Computed values

MgCu4Al (F-43m), on the lattice of MgCu4In
functional: HSE06
min. optical phonon freq. at Γ (imag. as negative): 62.72 cm⁻¹

trigonal Cu1 W2 (P-3m1)
functional: PBEsol
Debye temperature (elastic): 303.2 K

monoclinic Ge1 Hf1 N4 Sn2 (Cm), +3% uniaxial deformation along [010], cell otherwise fixed
functional: r²SCAN
E_strain: 8.186 meV atom⁻¹
applied uniaxial stress (σ > 0 for tension): 5.553 GPa

rhombohedral S1 Se3 Sn5 Te1 (R3m), +1.5% [0001] uniaxial strain
functional: r²SCAN
a: 4.248 Å
cell parameter along the c axis: 54.65 Å
mass density: 5.775 g/cm³
avg. NN distance rNN: 2.882 Å
minimum first-shell distance around Se: 2.866 Å
longest Se–neighbour distance in the first coordination sphere: 3.247 Å